formula  space group  theory  remark  highest zone-center phonon frequency [cm-1]
Ta2Nb3As5  R-3m  PET-OMAD-S (machine-learned potential)  without LO-TO splitting  285